Task: estimate the rev-vdW-DF2 result for RuCp adsorbed on Ru(0001) precovered with 3.9 N per nm² (A = 1.02 nm²) (remark: the search may have missed a lower arrangement of the layer).
Answer: adsorbate net charge from Bader charge analysis 0.47 e, adsorption-induced work function change -1.00 eV and maximum harmonic vibrational wavenumber of the adsorbate 3155 cm⁻¹